{"formula": "H2 on Si-terminated PtSi(011) (cell axes b < a < c) pre-covered with 5.1 H/nm²", "case": "simulation cell of 1.58 nm² in the surface plane", "xc": "r2SCAN+rVV10//rev-vdW-DF2", "remark": "the same calculation in rev-vdW-DF2 missed its lab check on clean surfaces; an adsorbed state may be short-lived", "change in adsorption energy from the clean surface (positive if weaker) [eV]": -0.01}
{"formula": "rhombohedral Pb2ZrTiO6", "sg": "No. 160", "case": "Fe on the Pb site, 3a site, CN = 9 (O), d_avg = 2.77 Å", "xc": "r2SCAN with HSE06 band edges", "remark": "not converged with the cell's size; a lower state may be missing; less sure for a partly filled d or f shell; the carriers may be the host's own; a charge may not be stable; the host's gap is unsure; this method missed its lab check", "transition level above valence band (-1/-2) [eV]": 3.54, "transition level below conduction band (-1/-2) [eV]": 0.34}
{"formula": "intermediate in the aqueous cleavage of the In-O bond of In(OH)2(H2O)-OZn(OH)(H2O)2 (a cluster model of an oxide of In, Ga, Zn or Sn, such as IGZO or ITO) by H3PO4", "case": "3 further explicit waters, etchant at 1 mol/L, a path on which the metal first binds the new group; at this point: with the bond whole and a new group other than water on the metal", "xc": "ωB97M-V/SMD//B3LYP-D4", "In-O Wiberg bond order (bond to the leaving group)": 0.39, "intrinsic atomic orbital charge on the central In [e]": 1.53, "intrinsic atomic orbital charge on the leaving O [e]": -1.03}
{"formula": "amorphous In-Ga oxide (In:Ga = 1:2)", "case": "O atom (bonded to 2 In and 1 Ga; 3.12 Å from the defect) at interstitial H (charge -1; as a hydroxyl; nearest metals Ga at 2.3 Å, Ga at 2.5 Å, Ga at 2.5 Å, Ga at 2.6 Å and In at 3.0 Å)", "xc": "r²SCAN", "remark": "not checked against measurements; a learned potential made the glass; metals trap two of the electrons, and in HSE06 such forms are almost never as stable as charge +1; includes a lasting rearrangement of the glass; without the cell's charged background, about 0.2 eV higher per unit of positive charge; with the core hole its sign may differ", "initial-state O 1s binding-energy shift (relative to its element's mean in the defect-free film) [eV]": -0.18, "initial-state O 1s binding-energy shift (relative to the same atom without the defect) [eV]": -0.12}
{"formula": "solid Cr(C9H12O3)(CO)3 (C9H12O3 has SMILES COc1cc(OC)cc(OC)c1)", "case": "R3c molecular crystal with 2 formula units in the primitive unit cell", "xc": "rev-vdW-DF2", "remark": "this method missed its lab check on differences between like compounds; melting and decomposition are ignored; this method overstates metal-organics' vapor pressures, on average over tenfold; this functional's sublimation energies depend on the pseudopotentials", "log10 of the vapor pressure in Pa (25 °C)": -5.6, "log10 of the vapor pressure in Pa (125 °C)": 0.1, "log10 of the vapor pressure in Pa (175 °C)": 1.9, "log10 of the vapor pressure in Pa (225 °C)": 3.4, "sublimation temperature at a vapor pressure of 1 Torr [K]": 455}
{"formula": "rearranged form of amorphous Al2O3 with OH, then modified (added HF: 0.9 per nm²)", "case": "recoil ejection of AlF(OH) from the surface, kick along the outward normal to the group AlF(OH) as a whole, which has 2 Al-O bonds to the surface and whose Al lies 2.05 Å below the highest atom, 1.11 nm² cell at 0 K, one trajectory after a recoil of 16.22 eV", "xc": "r2SCAN molecular dynamics", "remark": "a learned potential made the glass", "rise of the AlF(OH) (at 7.7 fs) [Å]": 0.530, "rise of the AlF(OH) (at 15.67 fs) [Å]": 1.05, "rise of the AlF(OH) (at 24.06 fs) [Å]": 1.54, "rise of the AlF(OH) (at 32.89 fs) [Å]": 2.02, "rise of the AlF(OH) (at 43.39 fs) [Å]": 2.52, "rise of the AlF(OH) (at 55.39 fs) [Å]": 3.03}
{"formula": "non-crystalline InGaZnO4", "case": "In atom (neighbours O at 2.06, 2.07, 2.16 and 2.21 Å; H at 1.84 Å; nearest metal In at 3.24 Å; 1.84 Å from the defect) at an O vacancy holding two H (charge 0; as one H on metal and a hydroxyl; the missing O was bonded to 3 In; nearest metals In at 2.0 Å, In at 2.2 Å, In at 2.3 Å, Zn at 3.0 Å and In at 3.2 Å)", "xc": "HSE06 ΔSCF on r2SCAN geometries", "remark": "not checked against measurements; a learned potential made the glass; includes a lasting rearrangement of the glass", "core-level In 3d binding-energy shift (relative to its element's mean in the defect-free film) [eV]": -0.02}
{"formula": "bixbyite In2O3", "case": "N on the O site paired with Al on the In site, charge 0, spin 1/2, on the In site with 6 O at a mean 2.18 Å, about C1 symmetry, nucleus: In with 5 O at 2.14 to 2.29 Å and 1 N at 2.22 Å, 2.22 Å from the atom with the most spin", "xc": "DD-PBE0 on HSE06 geometries", "remark": "the isotropic part lacks core polarization", "isotropic ¹¹⁵In hyperfine coupling a [MHz]": -176, "axial ¹¹⁵In hyperfine coupling b (A∥ = a + 2b) [MHz]": -3.41}